When As4BrKO6 in P6/mmm is calculated with rev-vdW-DF2, the D_calc is 3.94 g cm⁻³ and the decomposition energy ΔE_d (compound minus competing phases) is -30 meV per atom.

We ran r2SCAN+rVV10 on C2K2Ni in P-3m1 and found that its D_calc is 2.45 g cm⁻³, its decomposition energy ΔE_d (compound minus competing phases) is 101 meV per atom and its cohesion energy is 4.35 eV/atom.

We ran r2SCAN+rVV10 on AgAsSe2 in Cc and found that its D_calc is 6.18 g cm⁻³ and its cohesion energy is 3.03 eV/atom.

When O13P4Y2 in C2221 is calculated with DFT (r2SCAN), the D_calc is 3.23 g cm⁻³, the decomposition energy ΔE_d (compound minus competing phases) is 7 meV per atom and the cohesion energy is 6.00 eV/atom.

We ran DFT (r2SCAN) on CuGeNb2Ti2 in F222 and found that its D_calc is 7.17 g cm⁻³, its decomposition energy ΔE_d (compound minus competing phases) is 64 meV per atom, its cohesion energy is 5.30 eV/atom and its Fermi-level density of states is 1.07 per eV per atom.

When Au3CsS2 in P-3m1 is calculated with r2SCAN+rVV10, the D_calc is 7.84 g cm⁻³, the decomposition energy ΔE_d (compound minus competing phases) is -30 meV per atom and the cohesion energy is 3.58 eV/atom.

When MgSbSn3Te3 in Pm-3m is calculated with DFT (r2SCAN), the D_calc is 6.16 g cm⁻³, the decomposition energy ΔE_d (compound minus competing phases) is 59 meV per atom, the cohesion energy is 2.94 eV/atom and the Fermi-level density of states is 0.40 per eV per atom.

When CaLa2O4 in Fd-3m is calculated with DFT (r2SCAN), the D_calc is 4.86 g cm⁻³, the decomposition energy ΔE_d (compound minus competing phases) is 158 meV per atom and the cohesion energy is 6.44 eV/atom.

When BaPtSn in P-6m2 is calculated with DFT-PBEsol, the D_calc is 8.73 g cm⁻³ and the Fermi-level density of states is 0.77 per eV per atom.

We ran r2SCAN+rVV10 on Pd3P2Se6S2 in P-3m1 and found that its D_calc is 4.69 g cm⁻³, its decomposition energy ΔE_d (compound minus competing phases) is 13 meV per atom and its cohesion energy is 3.59 eV/atom.

When Mg3In in Fm-3m is calculated with DFT-PBE, the D_calc is 3.40 g cm⁻³, the decomposition energy ΔE_d (compound minus competing phases) is 47 meV per atom, the cohesion energy is 1.74 eV/atom and the Fermi-level density of states is 0.40 per eV per atom.

When Ag4Bi2Sr in R-3m is calculated with optB86b-vdW, the D_calc is 9.21 g cm⁻³, the decomposition energy ΔE_d (compound minus competing phases) is 68 meV per atom and the Fermi-level density of states is 0.17 per eV per atom.